DFT results

According to r²SCAN, SrAg₃Cd₂ (P6/mmm) has a worst-axis resistivity scaling figure of merit ρ0 × λ of 17.6 ×10⁻¹⁶ Ω m².
At the r²SCAN level, Sc₅HfAg₄ (P4/mmm) shows a worst-axis resistivity scaling figure of merit ρ0 × λ of 31.2 ×10⁻¹⁶ Ω m².
According to r²SCAN, Sc4OsGa3 (P4/mmm) has a worst-axis resistivity scaling figure of merit ρ0 × λ of 29.1 ×10⁻¹⁶ Ω m².
At the r²SCAN level, Y₃MgAl₈ (P3m1) shows a worst-axis resistivity scaling figure of merit ρ0 × λ of 20.9 ×10⁻¹⁶ Ω m².